Computed values

Within PET-OMat-S (machine-learned potential), Al2 C1 Te1 (space group R3m, #160) (strained +3% in shear between [1$\bar{1}$00] and [0001]) is found to have a lowest optical phonon at the zone centre (negative if imaginary) of 107.4 cm⁻¹.